Formula	Symmetry	Case	Functional	Remark	Result
SiO2 on Si(111)	-	Si dangling bond (backed by three Si, a centre of the Pb family) near the interface, z = 1.1 Å into Si, with z = 0 at interface 1	HSE06 hybrid DFT	one site in one model	total spin magnetic moment (q = -1) 0.00 μ_B; nearest-neighbor distance of the Si atom, to Si, charge state -1 2.353 Å; intrinsic atomic orbital charge, Si atom, q = -1 -0.26 e
In-Zn-O in the amorphous phase (In:Zn at. ratio 1:3)	-	O atom (bonded to 1 In and 3 Zn; to 1 In and 4 Zn without the defect; 3.76 Å from the defect) at interstitial H (charge -1; as a hydroxyl; nearest metals Zn at 2.3 Å, Zn at 2.4 Å, In at 2.7 Å, Zn at 2.7 Å and Zn at 2.8 Å)	r2SCAN meta-GGA	not checked against measurements; a learned potential made the glass; it may ionize in a larger cell; metals trap two of the electrons, and in HSE06 such forms are almost never as stable as charge +1; without the cell's charged background, about 0.2 eV higher per unit of positive charge; with the core hole its sign may differ	O 1s binding energy shift without final-state effects, relative to the O average in the defect-free film -0.18 eV; initial-state O 1s core-level binding energy shift relative to the same atom in the defect-free structure -0.05 eV
aqueous conversion of [Hg(NH3)(H2O)5]²⁺ (distorted octahedral, singlet) to [Hg(NH3)(H2O)3]²⁺ (seesaw, singlet)	-	equation balanced using liquid H2O	ωB97M-V/SMD//B3LYP-D4 with no outer waters	not checked against measurements	standard ΔG at 25 °C -4.3 kJ mol⁻¹
In-Ga-Zn oxide (amorphous, 1:2:1 metal atomic ratio)	-	O atom (bonded to 2 Ga and 1 Zn; 3.02 Å from the defect) at an O vacancy (charge 0; the missing O was bonded to 1 In, 2 Ga and 1 Zn; nearest metals In at 1.4 Å, Ga at 1.8 Å, Zn at 2.5 Å, Ga at 2.5 Å and Ga at 3.5 Å)	r2SCAN meta-GGA	such values missed their lab check; a learned potential made the glass	nuclear quadrupole coupling constant C_Q of ¹⁷O 4.52 MHz; quadrupolar asymmetry 0.69
InAl7N8	Cm	Ti_{Al}, atomically ordered alloy, substitution at the 4b Wyckoff site, 4 neighbouring N atoms, average site–N distance 1.90 Å	DD-RSH-CAM	a charge may not be stable; this method missed its lab check	lowest stable charge state -1 e
dried a-SiO2 slab with a free OH coverage of 1.4 nm⁻² and strained Si exposed at the surface	-	C atom (in C7H5CoO2; bonded to O and Co, and to O of the surface) of reacted CoCp(CO)2 (inserted into a surface Si-O bond), at a coverage of 0.69/nm²	HSE06 ΔSCF on r2SCAN+rVV10 geometries	its lab check passed, but had no case like this; one small patch, and a learned potential made the glass; the surface is metastable, as it has a lower form; other products may be lower	C 1s core-electron binding energy (CEBE) from the adsorbate-free substrate's vacuum level on a scale anchored to one measured line 293.80 eV
a-InGaZnO4 (cooling rate 270 K/ps)	-	mean spectrum of 8 random O atoms, non-defective cell, melt-quench realization 2, spectrum broadened by 1 eV, photon energies calibrated using the experimental ZnO peak	LAK with a full core hole on r2SCAN geometries	not checked against measurements; a learned potential made the glass	cross section at the 1st of 2 maxima in the O K-edge NEXAFS spectrum 0.91 Mb; O K-edge XAS peak cross-section (peak 2 of 2) 0.74 Mb
WBr* + * → W* + Br* on W(110), with * a surface site	-	-	optB88-vdW//rev-vdW-DF2	the same calculation in rev-vdW-DF2 missed its lab check	forward barrier Ea,fwd, referenced to the adsorbed reactant 0.26 eV
(2×1) phase of H-covered Si(001)	-	band of the wag of SiH2 bonded to two Si (one mode per cell) at the reacting site before the step H* + H* → H2(g) (with one atom from each of two neighbouring top atoms that aren't dimerised (SiH-H and GeH-H); each site atom also has an outer H), A_cell = 2.4 nm²	r2SCAN+rVV10	not checked against measurements; this method's intensities are noisy on Si and Ge, and weak ones by twofold or more	IR intensity per cell with the field normal to the surface 0.2 km/mol
wurtzite AlN doped with Ge (12.5% of cation sites), charge-compensated by cation vacancies (4.17% of cation sites)	-	relaxed lattice parameters and positions (zero stress), one Al40Ge6N48 SQS, no configurational averaging	r2SCAN+rVV10	-	static dielectric constant perpendicular to c at fixed strain 8.13; static dielectric constant along c at fixed strain 9.67
bare Ru(0001) slab	-	reaction HfCp(NMe2)3 → C11H22HfN3* + H* (by C-H scission; HfCp(NMe2)3 = (cyclopentadienyl)tris(dimethylamido)hafnium) at a full inhibitor layer of ethanol (bound by EtOH → C2H5O* + ½ H2; 5.7 per nm²), less one molecule per cell,, at a gas pressure of 10 Pa, in a 1.57 nm² simulation cell	transition-state theory on optB88-vdW//r2SCAN+rVV10	not checked against measurements; an unconfirmed saddle; the inhibitors move aside, over an unknown barrier; with estimated vibrations	log k (base 10, k in s⁻¹) for the surface reaction from the adsorbed state at 250 °C -0.9
F-43m InP containing 6.1×10²⁰ cm⁻³ of Te_P defects (3.12% of P sites)	-	periodically arranged neutral impurities, cell dimensions from r2SCAN+rVV10 for the undoped crystal, no spin-orbit interaction	HSE06 on r2SCAN geometries	not checked against measurements; the sampled k-points may miss some valleys	EF relative to the CB edge (undoped host, equal number of excess electrons, jellium countercharge) 0.990 eV
gaseous LaMe	-	name: methyllanthanum	PBE0-D3(BJ)//ωB97X-D3(BJ)	not checked against measurements	IE_ad 5.36 eV; vertical electron affinity (VEA) 0.58 eV; adiabatic EA 0.63 eV; vertical photodetachment energy of the anion 0.64 eV
gaseous WCl2Br⁺	-	triplet, cation of: bromodichlorotungsten	ωB97X-D3(BJ)	a ground state's spin is unsure	zero-point energy EZP 0.093 eV
V_O with 2 N substituting for 2 adjacent O, near the amorphous Al2O3/amorphous InGaZnO4 interface	-	2.0 angstroms inside the Al2O3 (amorphous) from interface 1	HSE06 hybrid DFT	one site in one model; a lower structure may be missing; includes a wider rearrangement of the stack; not checked against measurements	E_pass (N2 and O2 molecular references, < 0 if exothermic) at EF = E_midgap of amorphous InGaZnO4 7.65 eV
amorphous Al2O3 with 7.2×10¹⁴ OH/cm²	-	reaction O-H* + MoO2Br2 → O-MoO2Br* + HBr at a full inhibitor layer of (dimethylamino)trimethylsilane (bound by SiMe3(NMe2) + H* → SiC3H9* + C2H7N; 2.7 per nm²), less one molecule per cell,, at a gas pressure of 10 Pa, in a 1.11 nm² simulation cell	transition-state theory on r2SCAN+rVV10	not checked against measurements; one patch of a glass that a learned potential made; the slab has a lower form; with estimated vibrations	log10 of the desorption rate constant of the gaseous product in s⁻¹ at 400 °C 12.4; base-10 logarithm of the reactive sticking coefficient, 400 °C 0.0